DFT results

crystal; space group; functional; result
La5AgTe4; Immm; r2SCAN+rVV10; DOS at E_F with SOC 0.64 per eV per atom
BaBi2As2; R-3m; r2SCAN+rVV10; "wavelength of the reflectance dip 690 nm; reflectance at the dip 40 %"
SiSnY2; Amm2, No. 38; DFT-r2SCAN; "average net Bader charge per Y atom 1.53 e; average net Bader charge per Sn atom -1.45 e; average net Bader charge per Si atom -1.61 e"
H4Pu2Se; R-3m, No. 166; DFT-r2SCAN; "average net Bader charge per Pu atom 1.76 e; average net Bader charge per H atom -0.59 e; average net Bader charge per Se atom -1.16 e"